DFT results

RPBE at r2SCAN's lattice run on diamond cubic Si (space group Fd-3m), N on Si's site next to interstitial Ni, charge +1, Cs symmetry (remark: the structure may be metastable in r2SCAN; further local modes may be missing) finished: mean N–Si distance over 3 neighbors of the defect N atom in a 64-site cell with one k-point = 1.929 Å